DFT results

| formula | symmetry | functional | result |
|---|---|---|---|
| AlGaScY2N5 | Cm | PBEsol | mean nearest-neighbour (NN) distance of scandium for a coordination number of 6 2.287 Å; mean nearest-neighbour (NN) distance of gallium for a coordination number of 6 2.293 Å |
| YSc5N6 | P2/m | r²SCAN | mean nearest-neighbour (NN) distance of scandium for a coordination number of 6 2.279 Å |